Calculated properties

rev-vdW-DF2 run on Cl2 on a (2×2)-O overlayer at fcc hollows on Ir(111), θ_O = 1/4 ML, intact molecule, surface coverage 0.98 nm^-2 (remark: not checked against measurements; at best metastable, as a reacted form is lower in r2SCAN+rVV10) finished: adsorption energy (negative if bound) = -0.99 eV
ωB97M-V//r²SCAN+rVV10 run on NMe3 adsorbed on Si(100)-(2×1), with one Cl on each dimer atom, intact molecule, surface coverage 0.85 nm^-2 (remark: not checked against measurements) finished: adsorption energy (negative if bound) = -0.29 eV
rev-vdW-DF2 run on NO adsorbed on Ni/Si-terminated NiSi(111) (remark: this method missed its lab check) finished: adsorption energy E_ads (negative = bound) = -2.82 eV, formation energy referenced to gas-phase NH3, H2O and H2 = 1.39 eV
r²SCAN+rVV10 run on SiH4 adsorbed on amorphous SiO2 with 4.1 F per nm², coverage 0.69 per nm², intact (remark: not checked against measurements; one small patch, and a learned potential made the glass; the surface is metastable, as it has a lower form) finished: adsorption energy (negative if bound) = -0.27 eV
optB88-vdW//rev-vdW-DF2 run on Al(C2H5)2F on Al-terminated RuAl(100) (remark: the same calculation in rev-vdW-DF2 missed its lab check) finished: adsorption energy E_ads (negative = bound) = -2.13 eV, energy of formation from Al(s), CH4(g), HF(g) and H2(g) = -0.87 eV
ωB97M-V//r²SCAN+rVV10 run on TiCl4 on GaN(0001) with 0.75 F per top Ga atom, intact molecule, surface coverage 0.95 nm^-2 (remark: not checked against measurements; partly dissociated, with a bond stretched by over 18%; the slab has an unscreened polarization field; a bond of the surface opens) finished: adsorption energy (negative if bound) = -2.37 eV
rev-vdW-DF2 run on EtSH adsorbed on θ-TaN(0001), with a full layer of NH in the places of the next N, intact molecule, surface coverage 1.12 nm^-2 (remark: not checked against measurements; an idealized termination) finished: adsorption energy (negative if bound) = -0.36 eV
rev-vdW-DF2//r²SCAN+rVV10 run on thiophene adsorbed on bare monoclinic HfO2(-111), coverage 0.76 per nm², intact (remark: not checked against measurements) finished: adsorption energy (negative if bound) = -0.87 eV
ωB97M-V//r²SCAN+rVV10 run on atomic Cl adsorbed on amorphous Si3N4 with 4.3 NH2 and 4.3 NH per nm², coverage 0.86 per nm² (remark: not checked against measurements; one small patch, and a learned potential made the glass; the surface is metastable, as it has a lower form; a bond of the surface opens) finished: adsorption energy (negative if bound) = -2.06 eV, adsorption energy per half Cl2 molecule consumed, free Cl2 as reference = -0.81 eV
HSE06-D3//r²SCAN+rVV10 run on CH3 on the bare p(2×2)-reconstructed Ge(100) surface with buckled dimers, intact molecule, surface coverage 0.78 nm^-2 (remark: the same calculation in r2SCAN+rVV10 missed its lab check) finished: adsorption energy (negative if bound) = -2.52 eV
vdW-DF2 run on Hf(OEt)4 adsorbed on bare Ru(0001), intact molecule, surface coverage 0.63 nm^-2 (remark: the same calculation in r2SCAN+rVV10 missed its lab check; counts from the monomer, though the vapour can be largely dimers) finished: adsorption energy (negative if bound) = -1.80 eV
RPBE-D3//r²SCAN+rVV10 run on SiH2I2 on fluorinated β-Ga2O3(010) (2.9 terminal F and 8.7 bridging F per nm²), intact molecule, surface coverage 0.73 nm^-2 (remark: not checked against measurements; the surface is metastable, as it has a lower form; at best metastable, as a reacted form is lower in r2SCAN+rVV10) finished: adsorption energy (negative if bound) = -0.72 eV
optB88-vdW//rev-vdW-DF2 run on Al(Me-AMD)Cl2 adsorbed on Al/Co-terminated CoAl(110), Me-amd: N,N'-dimethylacetamidinate (remark: the same calculation in rev-vdW-DF2 missed its lab check) finished: adsorption energy E_ads (negative = bound) = -2.01 eV, formation energy relative to Al(s), CH4(g), NH3(g), HCl(g) and H2(g) = -1.42 eV
r²SCAN+rVV10 run on MoF6 on an initially clean, non-crystalline InGaZnO4 surface, intact molecule, surface coverage 0.86 nm^-2 (remark: not checked against measurements; partly dissociated, with a bond stretched by over 18%; one small patch, and a learned potential made the glass; a bond of the surface opens) finished: adsorption energy (negative if bound) = -2.74 eV
r²SCAN+rVV10 run on Si(nPr)Cl3 adsorbed on bare W(110), intact molecule, surface coverage 0.88 nm^-2 (remark: this method missed its lab check; at best metastable, as a reacted form is lower in r2SCAN+rVV10) finished: adsorption energy (negative if bound) = -1.00 eV
r²SCAN+rVV10//rev-vdW-DF2 run on HfCl4 adsorbed on Si-terminated HfSi(210) (axes b < c < a) (remark: the same calculation in rev-vdW-DF2 missed its lab check) finished: adsorption energy E_ads (negative = bound) = -2.87 eV, formation energy E_f with respect to solid hafnium and gaseous HCl and H2 = -8.73 eV